Simulation summary

## La₄Pd₂Sn₅ [C2/m, monoclinic]
PET-OMAD-S (machine-learned potential) results
E_f: -0.93 eV per atom